Calculated properties

O vacancy decorated with 2 F atoms near the amorphous SiO2/amorphous InGaZnO4 interface, depth in a-InGaZnO4 = 0.7 Å, relative to interface 2 / HISS (remark: one site in one model; shallow levels aren't counted) / stable charge across the gap of amorphous InGaZnO4: 0.00 e
near-interfacial H_i defect in an a-Al2O3/a-InGaZnO4 stack, 5.2 Å from interface 2 in a-Al2O3, bonded to 1 O for q = +1 and to 3 Al for q = -1 / r2SCAN meta-GGA (remark: one site in one model; shallow levels aren't counted) / stable charge across the gap of amorphous InGaZnO4: 1 e
O-vacancy defect near the interface of an amorphous HfO2 film on amorphous InGaZnO4, depth in a-HfO2 = 5.7 Å, relative to interface 1 / r2SCAN meta-GGA (remark: one site in one model; shallow levels aren't counted; a lower structure may be missing) / stable charge across the gap of amorphous InGaZnO4: 2 e